With PBEsol, we obtain for WSn2 intermetallic (space group Fddd, No. 70) a lowest optical phonon at the zone centre (negative if imaginary) of 73.60 cm⁻¹.